DFT results

AlB2-type hafnium diboride (space group P6/mmm), Na at the Hf position (Na_Hf), site fraction 1/8 / OFR2 (remark: doubtful: it includes the strain energy of another functional's geometry) / substitution energy 4.34 eV
hexagonal Y₂FeCo₃ (space group P6₃/mmc), (101̄0) surface plane, 13.2 Å thick film / optPBE-vdW / density of states within about 0.2 eV of the Fermi level 1.131 states/eV per atom / spin polarisation near the Fermi level -45.74 % / largest spin moment on one atom 2.190 μB
monoclinic CaPtAl₄ (space group P2₁/m) / r2SCAN+SOC / density of states within about 0.4 eV of the Fermi level 0.296 states/eV per atom
rhombohedral KTiS₂ (space group R3m), (112̄0) surface plane, 5.3 Å thick film / r2SCAN meta-GGA / density of states within about 0.2 eV of the Fermi level 0.284 states/eV per atom
MgCuP (space group P63mc) / HSE12s / calculated smallest direct gap 1.263 eV
orthorhombic PtSbSe (space group Pmn2₁) / r2SCAN+SOC / density of states within about 0.2 eV of the Fermi level 0.500 states/eV per atom
monoclinic Ba₅Sb₄ (space group P2₁/c), S at the Sb position (S_Sb) (7-fold site), site fraction 1/16 / PBEsol+D3(BJ) (remark: doubtful) / net spin moment of the cell 0.000 μB
Ta5Fe (space group P4/mmm), (101) surface, 12.1 Å film / AM05 / work function 3.19 eV
orthorhombic CaTi₂O₄ (space group Cmcm), Pd at the Ti position (Pd_Ti), site fraction 1/12 / r2SCAN meta-GGA / lattice constant a 3.059 Å / lattice constant b 9.736 Å / lattice constant c 10.20 Å / mean distance from the doped site to its 6 nearest neighbours 2.359 Å / change in volume per atom 1.622 %
trigonal La₃BiSe₂ (space group P3̄m1), (101̄0) surface plane, 3.8 Å thick film / DFT-LDA (remark: doubtful) / density of states within about 0.2 eV of the Fermi level 0.298 states/eV per atom
monoclinic Ag₃PtF₇ (space group Cm), neutral Ag vacancy (V_Ag) (3-fold site), supercell of 33 atoms / r2SCAN meta-GGA / net spin moment of the cell 1 μB / largest spin moment on one atom 0.266 μB
monoclinic Ba₈Mg₄AsO₁₁ (space group C2) / DFT (PBEsol) (remark: doubtful) / largest spin moment on one atom 0.195 μB